According to r2SCAN, CaCu12 in I4/mmm has a volume-specific absorption cross-section σ_abs/V of a small sphere in H₂O (400–700 nm) of 23 μm²/μm³ and a volume-specific absorption cross-section σ_abs/V of a small sphere in H₂O (700–1350 nm) of 2.6 μm²/μm³.

At the r2SCAN level, ScZrPSe in #160 shows a volume-specific absorption cross-section σ_abs/V of a small sphere in H₂O (400–700 nm) of 18 μm²/μm³ and a volume-specific absorption cross-section σ_abs/V of a small sphere in H₂O (700–1350 nm) of 7.7 μm²/μm³.

According to r2SCAN, Mn7GaN2 in P4/mmm has a volume-specific absorption cross-section σ_abs/V of a small sphere in H₂O (400–700 nm) of 15 μm²/μm³ and a volume-specific absorption cross-section σ_abs/V of a small sphere in H₂O (700–1350 nm) of 6.2 μm²/μm³.

According to r2SCAN, the Y-Au-Cd compound YAu2Cd in #225 has a volume-specific absorption cross-section σ_abs/V of a small sphere in H₂O (400–700 nm) of 35 μm²/μm³ and a volume-specific absorption cross-section σ_abs/V of a small sphere in H₂O (700–1350 nm) of 2.4 μm²/μm³.

According to r2SCAN, the Ca-Zn compound Ca4Zn in #114 has a volume-specific absorption cross-section σ_abs/V of a small sphere in H₂O (400–700 nm) of 66 μm²/μm³ and a volume-specific absorption cross-section σ_abs/V of a small sphere in H₂O (700–1350 nm) of 4.7 μm²/μm³.

According to r2SCAN, the Ca-Mg-Ag compound CaMgAg in #63 has a volume-specific absorption cross-section σ_abs/V of a small sphere in H₂O (400–700 nm) of 29 μm²/μm³ and a volume-specific absorption cross-section σ_abs/V of a small sphere in H₂O (700–1350 nm) of 3.5 μm²/μm³.

According to r2SCAN, Pd6In2Te (palladium indium telluride) in #189 has a volume-specific absorption cross-section σ_abs/V of a small sphere in H₂O (400–700 nm) of 21 μm²/μm³ and a volume-specific absorption cross-section σ_abs/V of a small sphere in H₂O (700–1350 nm) of 4.3 μm²/μm³.

At the r2SCAN level, the Sc-Pt-In compound Sc5Pt6In in #71 shows a volume-specific absorption cross-section σ_abs/V of a small sphere in H₂O (400–700 nm) of 29 μm²/μm³ and a volume-specific absorption cross-section σ_abs/V of a small sphere in H₂O (700–1350 nm) of 4.4 μm²/μm³.

At the r2SCAN level, the Mg-Ag-Ga compound Mg4Ag4Ga3 in #12 shows a volume-specific absorption cross-section σ_abs/V of a small sphere in H₂O (400–700 nm) of 8.9 μm²/μm³ and a volume-specific absorption cross-section σ_abs/V of a small sphere in H₂O (700–1350 nm) of 3.4 μm²/μm³.

At the r2SCAN level, the La-Cu-Al compound LaCu4Al6 in #187 shows a volume-specific absorption cross-section σ_abs/V of a small sphere in H₂O (400–700 nm) of 11 μm²/μm³ and a volume-specific absorption cross-section σ_abs/V of a small sphere in H₂O (700–1350 nm) of 3.3 μm²/μm³.

According to r2SCAN+rVV10, the La-Pd-Bi compound La4Pd3Bi8 in #115 has a volume-specific absorption cross-section σ_abs/V of a small sphere in H₂O (400–700 nm) of 20 μm²/μm³ and a volume-specific absorption cross-section σ_abs/V of a small sphere in H₂O (700–1350 nm) of 6.7 μm²/μm³.

At the r2SCAN level, the La-Pd-Ga compound La2Pd6Ga in #164 shows a volume-specific absorption cross-section σ_abs/V of a small sphere in H₂O (400–700 nm) of 14 μm²/μm³ and a volume-specific absorption cross-section σ_abs/V of a small sphere in H₂O (700–1350 nm) of 5.0 μm²/μm³.

According to r2SCAN+rVV10, CaMgSb2 in Pnma has a volume-specific absorption cross-section σ_abs/V of a small sphere in H₂O (400–700 nm) of 11 μm²/μm³ and a volume-specific absorption cross-section σ_abs/V of a small sphere in H₂O (700–1350 nm) of 4.3 μm²/μm³.

According to r2SCAN, Ba3AlGe3 (barium aluminum germanide) in #44 has a volume-specific absorption cross-section σ_abs/V of a small sphere in H₂O (400–700 nm) of 12 μm²/μm³ and a volume-specific absorption cross-section σ_abs/V of a small sphere in H₂O (700–1350 nm) of 7.3 μm²/μm³.

At the r2SCAN level, the Cu-Au-Zn compound Cu5AuZn2 in #55 shows a volume-specific absorption cross-section σ_abs/V of a small sphere in H₂O (400–700 nm) of 28 μm²/μm³ and a volume-specific absorption cross-section σ_abs/V of a small sphere in H₂O (700–1350 nm) of 0.94 μm²/μm³.

At the r2SCAN level, Hf2TaNbGe2 (hafnium tantalum niobium germanide) in #71 shows a volume-specific absorption cross-section σ_abs/V of a small sphere in H₂O (400–700 nm) of 13 μm²/μm³ and a volume-specific absorption cross-section σ_abs/V of a small sphere in H₂O (700–1350 nm) of 4.9 μm²/μm³.

At the r2SCAN level, Ti3SiN in Cmcm shows a volume-specific absorption cross-section σ_abs/V of a small sphere in H₂O (400–700 nm) of 16 μm²/μm³ and a volume-specific absorption cross-section σ_abs/V of a small sphere in H₂O (700–1350 nm) of 5.4 μm²/μm³.

At the r2SCAN level, the Ba-Ag-In compound Ba2AgIn in #123 shows a volume-specific absorption cross-section σ_abs/V of a small sphere in H₂O (400–700 nm) of 30 μm²/μm³ and a volume-specific absorption cross-section σ_abs/V of a small sphere in H₂O (700–1350 nm) of 9.0 μm²/μm³.

According to r2SCAN, the Ca-La-Ga compound CaLa2Ga6 in #191 has a volume-specific absorption cross-section σ_abs/V of a small sphere in H₂O (400–700 nm) of 14 μm²/μm³ and a volume-specific absorption cross-section σ_abs/V of a small sphere in H₂O (700–1350 nm) of 6.9 μm²/μm³.

According to r2SCAN, the Ca-Hf-Zn compound CaHfZn in #129 has a volume-specific absorption cross-section σ_abs/V of a small sphere in H₂O (400–700 nm) of 26 μm²/μm³ and a volume-specific absorption cross-section σ_abs/V of a small sphere in H₂O (700–1350 nm) of 5.7 μm²/μm³.

At the r2SCAN level, Er10Ru10C19 (erbium ruthenium carbide) in #8 shows a volume-specific absorption cross-section σ_abs/V of a small sphere in H₂O (400–700 nm) of 11 μm²/μm³ and a volume-specific absorption cross-section σ_abs/V of a small sphere in H₂O (700–1350 nm) of 5.4 μm²/μm³.

At the r2SCAN level, Zr2AlAs (zirconium aluminum arsenide) in #38 shows a volume-specific absorption cross-section σ_abs/V of a small sphere in H₂O (400–700 nm) of 15 μm²/μm³ and a volume-specific absorption cross-section σ_abs/V of a small sphere in H₂O (700–1350 nm) of 6.0 μm²/μm³.

According to r2SCAN, La2Ni3PtAs4 (lanthanum nickel platinum arsenide) in #115 has a volume-specific absorption cross-section σ_abs/V of a small sphere in H₂O (400–700 nm) of 17 μm²/μm³ and a volume-specific absorption cross-section σ_abs/V of a small sphere in H₂O (700–1350 nm) of 7.1 μm²/μm³.

According to r2SCAN+rVV10, La4AsTe2S in #10 has a volume-specific absorption cross-section σ_abs/V of a small sphere in H₂O (400–700 nm) of 11 μm²/μm³ and a volume-specific absorption cross-section σ_abs/V of a small sphere in H₂O (700–1350 nm) of 21 μm²/μm³.

At the r2SCAN level, the Ta-Co-Pd compound TaCo2Pd in #123 shows a volume-specific absorption cross-section σ_abs/V of a small sphere in H₂O (400–700 nm) of 6.4 μm²/μm³ and a volume-specific absorption cross-section σ_abs/V of a small sphere in H₂O (700–1350 nm) of 1.8 μm²/μm³.

According to r2SCAN, CaPdGa6 in P4/mmm has a volume-specific absorption cross-section σ_abs/V of a small sphere in H₂O (400–700 nm) of 13 μm²/μm³ and a volume-specific absorption cross-section σ_abs/V of a small sphere in H₂O (700–1350 nm) of 5.2 μm²/μm³.

According to r2SCAN, the Ga-Al compound Ga17Al12 in #217 has a volume-specific absorption cross-section σ_abs/V of a small sphere in H₂O (400–700 nm) of 2.2 μm²/μm³ and a volume-specific absorption cross-section σ_abs/V of a small sphere in H₂O (700–1350 nm) of 0.59 μm²/μm³.

At the r2SCAN+rVV10 level, AgTa4Se6S2 in #12 shows a volume-specific absorption cross-section σ_abs/V of a small sphere in H₂O (400–700 nm) of 6.3 μm²/μm³ and a volume-specific absorption cross-section σ_abs/V of a small sphere in H₂O (700–1350 nm) of 6.2 μm²/μm³.

At the r2SCAN level, the Ho-Pd-Pb compound Ho2Pd2Pb in #127 shows a volume-specific absorption cross-section σ_abs/V of a small sphere in H₂O (400–700 nm) of 16 μm²/μm³ and a volume-specific absorption cross-section σ_abs/V of a small sphere in H₂O (700–1350 nm) of 5.9 μm²/μm³.

According to r2SCAN, the Sr-Pd-Al compound SrPd4Al6 in #187 has a volume-specific absorption cross-section σ_abs/V of a small sphere in H₂O (400–700 nm) of 26 μm²/μm³ and a volume-specific absorption cross-section σ_abs/V of a small sphere in H₂O (700–1350 nm) of 3.4 μm²/μm³.

At the r2SCAN level, Rh2GeAs in Pmn21 shows a volume-specific absorption cross-section σ_abs/V of a small sphere in H₂O (400–700 nm) of 10 μm²/μm³ and a volume-specific absorption cross-section σ_abs/V of a small sphere in H₂O (700–1350 nm) of 3.0 μm²/μm³.

At the r2SCAN level, Sr3Cu2Sn4 in C2/m shows a volume-specific absorption cross-section σ_abs/V of a small sphere in H₂O (400–700 nm) of 15 μm²/μm³ and a volume-specific absorption cross-section σ_abs/V of a small sphere in H₂O (700–1350 nm) of 6.9 μm²/μm³.